According to PBEsol on r²SCAN+rVV10 geometries, rutile TiO2 with 1 Ti replaced by Y and 1 by P in a supercell of 8 formula units (lowest-energy arrangement identified, zero stress, space group P1, ideal rutile cell setting with a ≤ b) (remark: not checked against measurements) has a mean Born effective charge Z*aa of Y of 3.94 e, a mean Y BEC along b of 3.96 e, an average Born effective charge of Y along the c axis of 5.01 e, a mean Born effective charge Z*aa of Ti of 5.24 e, a mean Ti BEC along b of 5.59 e and an average Born effective charge of Ti along the c axis of 6.41 e. According to PBEsol on r²SCAN+rVV10 geometries, anatase TiO2 with 2 Y for Ti and 2 Cl for O in 8 formula units (lowest arrangement found, stress-free, space group P-1, the ideal anatase cell's axes a ≤ b) (remark: not checked against measurements; functionals give different forms of the anatase cell) has a mean Born effective charge Z*aa of Y of 4.47 e, a mean Y BEC along b of 4.00 e, an average Born effective charge of Y along the c axis of 4.37 e, a mean Born effective charge Z*aa of Ti of 5.80 e, a mean Ti BEC along b of 4.94 e and an average Born effective charge of Ti along the c axis of 4.72 e.